When holes in LaMg3Sb3 (space group R-3) is calculated with HSE06+SOC, the Seebeck coefficient at 300 K and a carrier concentration of 1e+18 cm⁻³ is 347 μV/K, the Seebeck coefficient at 300 K and a carrier concentration of 1e+19 cm⁻³ is 169 μV/K and the Seebeck coefficient at 300 K and a carrier concentration of 1e+20 cm⁻³ is 70 μV/K.
When electron carriers in monoclinic NaZnZr$_{2}$F$_{11}$ (space group C2/m) is calculated with HSE06+SOC (remark: The electrons are so heavy that they may hop rather than move in bands, which the calculation assumes), the Seebeck coefficient at 300 K and a carrier concentration of 1e+18 cm⁻³ is -783 μV/K, the Seebeck coefficient at 300 K and a carrier concentration of 1e+19 cm⁻³ is -584 μV/K, the Seebeck coefficient at 300 K and a carrier concentration of 1e+20 cm⁻³ is -385 μV/K and the Seebeck coefficient at 300 K and a carrier concentration of 1e+21 cm⁻³ is -182 μV/K.
We ran HSE06+SOC on hole-type charge carriers in rhombohedral MgB$_{9}$N (space group R$\bar{3}$m) and found that its Seebeck coefficient at 300 K and a carrier concentration of 1e+18 cm⁻³ is 534 μV/K, its Seebeck coefficient at 300 K and a carrier concentration of 1e+19 cm⁻³ is 340 μV/K, its Seebeck coefficient at 300 K and a carrier concentration of 1e+20 cm⁻³ is 173 μV/K and its Seebeck coefficient at 300 K and a carrier concentration of 1e+21 cm⁻³ is 57 μV/K.
We ran r2SCAN+SOC on hole-type charge carriers in inverse spinel MgIn$_{2}$O$_{4}$ (space group Imma) and found that its Seebeck coefficient at 300 K and a carrier concentration of 1e+18 cm⁻³ is 732 μV/K, its Seebeck coefficient at 300 K and a carrier concentration of 1e+19 cm⁻³ is 535 μV/K, its Seebeck coefficient at 300 K and a carrier concentration of 1e+20 cm⁻³ is 348 μV/K and its Seebeck coefficient at 300 K and a carrier concentration of 1e+21 cm⁻³ is 200 μV/K.
When holes in HgCdTe2 (space group P-4m2) is calculated with r2SCAN+SOC (remark: The undoped crystal's own electrons and holes change the coefficient by 10 μV/K or more up to 10¹⁸ per cm³ at 300 K, up to 10¹⁹ at 600 K and up to 10¹⁹ at 900 K, and the second set's often at heavier doping and lower temperature too. Those values, of which some even have their sign reversed, hang on the gap, and on giving electrons and holes the same relaxation time. r2SCAN usually makes a gap too narrow. HSE06 gives these bands a gap of 0.45 eV), the Seebeck coefficient at 300 K and a carrier concentration of 1e+18 cm⁻³ is 170 μV/K, the Seebeck coefficient at 300 K and a carrier concentration of 1e+19 cm⁻³ is 249 μV/K, the Seebeck coefficient at 300 K and a carrier concentration of 1e+20 cm⁻³ is 95 μV/K and the Seebeck coefficient at 300 K and a carrier concentration of 1e+21 cm⁻³ is 29 μV/K.
When electron carriers in monoclinic SrMgGe$_{2}$O$_{6}$ (space group C2/c) is calculated with HSE06+SOC, the Seebeck coefficient at 300 K and a carrier concentration of 1e+18 cm⁻³ is -373 μV/K, the Seebeck coefficient at 300 K and a carrier concentration of 1e+19 cm⁻³ is -185 μV/K and the Seebeck coefficient at 300 K and a carrier concentration of 1e+20 cm⁻³ is -55 μV/K.
We ran r2SCAN+SOC on hole-type charge carriers in tetragonal HgAu$_{2}$F$_{8}$ (space group P4/mcc) and found that its Seebeck coefficient at 300 K and a carrier concentration of 1e+18 cm⁻³ is 715 μV/K, its Seebeck coefficient at 300 K and a carrier concentration of 1e+19 cm⁻³ is 517 μV/K, its Seebeck coefficient at 300 K and a carrier concentration of 1e+20 cm⁻³ is 322 μV/K and its Seebeck coefficient at 300 K and a carrier concentration of 1e+21 cm⁻³ is 153 μV/K.
When electrons in Lu2ZrO5 (space group Cmcm) is calculated with HSE06+SOC, the Seebeck coefficient at 300 K and a carrier concentration of 1e+18 cm⁻³ is -401 μV/K, the Seebeck coefficient at 300 K and a carrier concentration of 1e+19 cm⁻³ is -211 μV/K, the Seebeck coefficient at 300 K and a carrier concentration of 1e+20 cm⁻³ is -67 μV/K and the Seebeck coefficient at 300 K and a carrier concentration of 1e+21 cm⁻³ is -32 μV/K.
When electrons in 3R-CaGe2 (space group R-3m) is calculated with r2SCAN+SOC (remark: The undoped crystal's own electrons and holes change the coefficient by 10 μV/K or more up to 10²¹ per cm³ at 300 K, up to 10²¹ at 600 K and up to 10²¹ at 900 K, and the second set's often at heavier doping and lower temperature too. Those values hang on the overlap, and on giving electrons and holes the same relaxation time. r2SCAN can close a real gap), the Seebeck coefficient at 300 K and a carrier concentration of 1e+18 cm⁻³ is -25 μV/K, the Seebeck coefficient at 300 K and a carrier concentration of 1e+19 cm⁻³ is -25 μV/K, the Seebeck coefficient at 300 K and a carrier concentration of 1e+20 cm⁻³ is -25 μV/K and the Seebeck coefficient at 300 K and a carrier concentration of 1e+21 cm⁻³ is -23 μV/K.
We ran HSE06+SOC on electron carriers in trigonal Pb$_{3}$Ga$_{3}$Ge$_{2}$SbO$_{14}$ (space group P321) and found that its Seebeck coefficient at 300 K and a carrier concentration of 1e+18 cm⁻³ is -416 μV/K, its Seebeck coefficient at 300 K and a carrier concentration of 1e+19 cm⁻³ is -225 μV/K and its Seebeck coefficient at 300 K and a carrier concentration of 1e+20 cm⁻³ is -75 μV/K.
When electron carriers in tetragonal Ag$_{5}$(PO$_{4}$)Te (space group P4/nmm) is calculated with r2SCAN+SOC (remark: The undoped crystal's own electrons and holes change the coefficient by 10 μV/K or more up to 10¹⁸ per cm³ at 900 K, and the second set's often at heavier doping and lower temperature too. Those values hang on the gap, and on giving electrons and holes the same relaxation time. r2SCAN usually makes a gap too narrow. HSE06 gives these bands a gap of 1.37 eV), the Seebeck coefficient at 300 K and a carrier concentration of 1e+18 cm⁻³ is -335 μV/K, the Seebeck coefficient at 300 K and a carrier concentration of 1e+19 cm⁻³ is -156 μV/K and the Seebeck coefficient at 300 K and a carrier concentration of 1e+20 cm⁻³ is -48 μV/K.
When electron carriers in monoclinic La$_{11}$Y$_{5}$O$_{24}$ (space group C2) is calculated with HSE06+SOC, the Seebeck coefficient at 300 K and a carrier concentration of 1e+18 cm⁻³ is -428 μV/K, the Seebeck coefficient at 300 K and a carrier concentration of 1e+19 cm⁻³ is -236 μV/K, the Seebeck coefficient at 300 K and a carrier concentration of 1e+20 cm⁻³ is -81 μV/K and the Seebeck coefficient at 300 K and a carrier concentration of 1e+21 cm⁻³ is -17 μV/K.
When hole-type charge carriers in orthorhombic Ba$_{2}$SrBi$_{2}$ (space group Cmc2$_{1}$) is calculated with HSE06+SOC, the Seebeck coefficient at 300 K and a carrier concentration of 1e+18 cm⁻³ is 443 μV/K, the Seebeck coefficient at 300 K and a carrier concentration of 1e+19 cm⁻³ is 254 μV/K, the Seebeck coefficient at 300 K and a carrier concentration of 1e+20 cm⁻³ is 95 μV/K and the Seebeck coefficient at 300 K and a carrier concentration of 1e+21 cm⁻³ is 29 μV/K.
We ran r2SCAN+SOC on electron carriers in cubic CsCdCl$_{3}$ (space group Pm$\bar{3}$m) and found that its Seebeck coefficient at 300 K and a carrier concentration of 1e+18 cm⁻³ is -328 μV/K, its Seebeck coefficient at 300 K and a carrier concentration of 1e+19 cm⁻³ is -147 μV/K and its Seebeck coefficient at 300 K and a carrier concentration of 1e+20 cm⁻³ is -40 μV/K.
We ran r2SCAN+SOC on electron carriers in monoclinic Sr$_{2}$Cu$_{2}$ZrS$_{5}$ (space group C2/m) (remark: The undoped crystal's own electrons and holes change the coefficient by 10 μV/K or more up to 10¹⁹ per cm³ at 600 K and up to 10²⁰ at 900 K, and the second set's often at heavier doping and lower temperature too. Those values hang on the gap, and on giving electrons and holes the same relaxation time. r2SCAN usually makes a gap too narrow. HSE06 gives these bands a gap of 0.91 eV) and found that its Seebeck coefficient at 300 K and a carrier concentration of 1e+18 cm⁻³ is -450 μV/K, its Seebeck coefficient at 300 K and a carrier concentration of 1e+19 cm⁻³ is -263 μV/K, its Seebeck coefficient at 300 K and a carrier concentration of 1e+20 cm⁻³ is -111 μV/K and its Seebeck coefficient at 300 K and a carrier concentration of 1e+21 cm⁻³ is -35 μV/K.
When electron carriers in tetragonal AgCd$_{2}$InSe$_{4}$ (space group I$\bar{4}$2m) is calculated with HSE06+SOC, the Seebeck coefficient at 300 K and a carrier concentration of 1e+18 cm⁻³ is -212 μV/K and the Seebeck coefficient at 300 K and a carrier concentration of 1e+19 cm⁻³ is -71 μV/K.